Simulation summary

NbVO4 (No. 14) by r2SCAN+U => mean Bader charge on niobium atoms 2.86 e, mean Bader charge on vanadium atoms 2.00 e, mean Bader charge on oxygen atoms -1.22 e